Calculated properties

Zn3In2Ge3N8 in Cmm2, neutral In vacancy (site 1 of 2), 32-atom cell
functional: EV93
remark: doubtful: the cell, or its vacuum, may be too small for this result
N(E) within ~0.4 eV of E_F: 0.155 states/eV per atom

C4HfSi2W in #156
functional: PET-MAD-S 1.6 (machine-learned potential)
softest optical mode frequency at q = 0 (negative if unstable): 77.68 cm-1

CaF8HfLi2 in #82, neutral native Hf interstitial, 24-atom cell, from the pure elements
functional: PBEsol
formation energy: 5.62 eV

AuPd2Y2 (100) surface in #127, 11.1 Å film
functional: r2SCAN
remark: doubtful
N(E) within ~0.2 eV of E_F: 0.560 states/eV per atom

CuInY4 (001) surface in #11, 8.4 Å film
functional: HISS
work function: 3.76 eV

N4OSTi4 in #8
functional: r2SCAN
remark: doubtful: the cell and its end members may not have kept one structure
mixing enthalpy with respect to Cmc21 Ti2N2O and Cmc21 Ti2N2S: 1.199 meV atom⁻¹

Sr2PtZn in Amm2
functional: PBEsol
N(E) within ~0.2 eV of E_F: 0.561 states/eV per atom
⟨v_F⟩: 4.581 10⁵ m/s
shear modulus (VRH average): 19.57 GPa
polycrystalline Young's modulus (Hill): 50.17 GPa
ν (Hill average): 0.282
longitudinal wave velocity of the polycrystalline aggregate: 3.136 km s⁻¹

SSe5Zr3 in #156, Y dopant on a Zr site (site 1 of 3), 1 in 12
functional: SevenNet-0+D3(BJ) (machine-learned potential)
substitution energy: -0.32 eV

IrLu6O12 in #148
functional: MACE-MPA-0+D3(BJ) (machine-learned potential)
second-order elastic constant C44: 76.25 GPa
highest Γ-point phonon frequency of the simulation cell: 645.9 cm-1
ν (Hill average): 0.315
longitudinal wave velocity of the polycrystalline aggregate: 4.989 km s⁻¹
aggregate shear-wave velocity V_S: 2.594 km s⁻¹
Debye temperature Θ_D from the average sound velocity: 371.3 K

Si2Ta2V (100) surface in #127, 6.4 Å film
functional: PET-OMat-S (machine-learned potential)
specific surface energy: 2.53 J/m2

B3TaTi (001) surface in #63, 9.2 Å film
functional: HSE03
work function: 4.30 eV

Br6CaCsSb (11-20) surface in #149, 7.3 Å film
functional: HISS
remark: doubtful: it includes the strain energy of another functional's geometry
specific surface energy: 0.12 J/m2

Al2BIr6, thin film exposing the (111) face, about 9 Å thick (on the ordered crystal's own axes)
functional: HSEsol
work function: 5.42 eV

M-type gadolinium tantalate, Al dopant on a Ta site, 1 in 4
functional: MACE-MPA-0 (machine-learned potential)
substitution energy: 4.87 eV

Hf3NZn3 in #227, Sr dopant on a Hf site, 1 in 12
functional: HSE06
remark: doubtful: the average over energy may be far from the value at the Fermi level itself, and can even change the other way
N(E) within ~0.4 eV of E_F: 0.458 states/eV per atom

Mg2PtGaO6 in R3, neutral Ga-on-Pt antisite, 40-atom cell, from the pure elements
functional: MACE-MPA-0 (machine-learned potential)
formation energy: -1.96 eV

Ca2Mg9Sr in #166, neutral missing Mg atom (site 3 of 3), 48-atom cell, from the pure elements
functional: r²SCAN+D3(BJ)-ATM
formation energy: 1.04 eV

Br4Cl2HfIn2 in #12
functional: MACE-MPA-0 (machine-learned potential)
volume: 34.9 A^3/atom

InAu2Sb in R-3m, (11-20) surface, 6.3 Å film
functional: HSE06
remark: doubtful: the cell's symmetry or starting geometry may have kept it from a lower structure
N(E) within ~0.2 eV of E_F: 0.515 states/eV per atom

F6RuTl in #166
functional: PBEsol+DMFT
largest persistent d-electron local moment in the paramagnet: 2.666 μB
maximum instantaneous local moment of a d shell: 2.877 μB

NbO10VW2 in #99, neutral antisite vanadium on the W sublattice, 28-atom cell
functional: PBEsol
remark: doubtful: the moment doesn't fit the electron count, so bands are partly filled on this k-mesh
N(E) within ~0.4 eV of E_F: 0.210 states/eV per atom
spin polarization around the Fermi energy: -1.19 %
cell spin magnetic moment: 1.58 μB
max. atomic spin moment m_s: 0.544 μB

ordered ScOCl0.5Br0.5, Se dopant on a Br site in a sheet, 1 in 4
functional: PBEsol
remark: doubtful
work function: 6.69 eV

NbO4W in #109
functional: HSE06
theoretical band gap: 0.00 eV

Sb2Se2Te in R-3m, Lu substituting for Sb, 1 in 14
functional: optB86b-vdW
theoretical largest energy gap near the Fermi level: 0.698 eV
theoretical gap between the highest occupied and lowest unoccupied levels: 0.698 eV